Calculated properties

r2SCAN+U predicts that double perovskite NiMnSc2O6 (remark: the magnetic order is undecided) has a highest magnetic moment on any atom of 2.65 μ_B, a magnetization of 0.59 T and a ferromagnetic stabilization energy relative to the lowest competing magnetic order of 0.0 meV per magnetic atom.
r2SCAN+U gives MgCoBO4 (Imma) a magnetic moment per atom of 0.00 μ_B/atom.
DFT (r2SCAN) predicts that CaRh2Zn3 (P6/mmm) has a density ρ of 7.26 g/cc, a crystal binding energy relative to isolated atoms of 3.39 eV/atom and a density of states at the Fermi energy of 0.34 per eV per atom.
DFT (r2SCAN) predicts that Pd2IBrCl2 (Pc) has a magnetic moment per atom of 0.00 μ_B/atom.